Within ωB97X-D3(BJ), the transition state of the gas-phase protolysis ReF6 + (CH3)2NNH2 → Re(CH3N(CH3)NH)F5 + HF (doublet path) is found to have a magnitude of the imaginary wavenumber of 886 cm⁻¹, a total Hirshfeld charge of the reactant 1 fragment of -0.55 e and an excess of spin-up over spin-down electrons on the first reactant's atoms of 1.01.
Sc on Mg's site in MgO [Fm-3m] (charge 0, spin 1/2, about D4h symmetry, nucleus: O with 6 Mg at 2.09 to 2.11 Å, 4.71 Å from the atom with the most spin, mean of 8 alike) was studied in hybrid DFT (HSE06), where its isotropic hyperfine parameter a for ¹⁷O equals -1.06 MHz, its axial component of the ¹⁷O hyperfine tensor, (A∥ − A$_{iso}$)/2 equals -0.16 MHz, its eQV_zz/h at the ¹⁷O nucleus equals 0.19 MHz, its η equals 0.04 and its Voronoi atomic spin population ρ equals 0.001 electrons.
WF$_6$/a-Si$_3$N$_4$ (4.3 F nm⁻², 4.3 NH nm⁻²) (coverage 0.86 per nm², reacted: split into WF5 (on N) and F (on Si), 1 W-F bond opened) was studied in ωB97M-V//r2SCAN+rVV10 (remark: not checked against measurements; one small patch, and a learned potential made the glass; the surface is metastable, as it has a lower form; other products may be lower), where its ΔE$_{ads}$, reactive, from the gas phase (exothermic < 0) equals -0.96 eV.
Within DD-PBE0 on HSE06 geometries, Ca on Ga's site next to a vacancy of N in wurtzite GaN [P63mc] (charge +1, spin 1/2, about Cs symmetry, nucleus: Ga with 4 N at 1.92 to 1.99 Å, 5.31 Å from the atom with the most spin, mean of 2 alike) is found to have a ⁶⁹Ga quadrupolar coupling constant C$_Q$ of 17.6 MHz and a Voronoi atomic spin population ρ of 0.004 electrons.
Indium atoms randomly occupying silicon lattice sites in NiSi [Pnma] (6% of Si sites, equivalent to 3.1 per 100 total lattice sites) was studied in r2SCAN on PBEsol geometries, where its density of states at the Fermi level equals 0.26 states/(eV atom).
Within ωB97M-V/SMD//B3LYP-D4, HF-mediated Si–N bond cleavage in the SiF$_3$-NHSiH$_3$ cluster model of SiN_x in water (4 additional explicit water molecules, 1 M etchant, associative mechanism) (remark: this method missed its lab check) is found to have an electronic energy change on forming the reactant complex from the isolated reactants of -24.2 kJ/mol, an electronic energy of TS1 (Si–F bond formation and H transfer) relative to the separated reactants of -27.8 kJ/mol, an electronic energy of the first intermediate (adduct) relative to the separated reactants of -79.0 kJ/mol, a relative electronic energy of TS2 (H transfer, separated reactants as zero) of -61.9 kJ/mol, an electronic energy change on forming the second intermediate (an adduct) from the isolated reactants of -89.6 kJ/mol and an electronic energy of the third transition state (formation of the Si–O bond) with respect to the isolated reactants of -79.5 kJ/mol.
Within LC-ωPBE-D3(BJ)/SMD//B3LYP-D4, Si–O bond cleavage in Si(OH)$_3$-OSi(OH)$_3$ (a cluster model of SiO$_2$) by H$_3$PO$_4$ in aqueous solution (2 additional explicit water molecules, 1 M etchant, associative mechanism) (remark: this method missed its lab check; the change with temperature is unreliable) is found to have a per-bond log10 TST rate (rate in s⁻¹) for 1 M etchant at T = 80 °C of 0.6 and a per-bond log10 TST rate (rate in s⁻¹) for 1 M etchant at T = 160 °C of 1.0.
Within DFT (r2SCAN), a Ga atom (bonded to 5 O; 3.92 Å from the defect) at an O vacancy (charge 0; the missing O was bonded to 1 In and 2 Ga; nearest metals In at 1.4 Å, Ga at 1.5 Å, Ga at 2.5 Å, In at 3.4 Å and Ga at 3.6 Å) in a-InGaO (In:Ga = 1:5) (remark: such values missed their lab check; a learned potential made the glass) is found to have a quadrupole interaction constant C_Q of the ⁷¹Ga nucleus of 13.7 MHz and a quadrupole asymmetry parameter η of 0.75.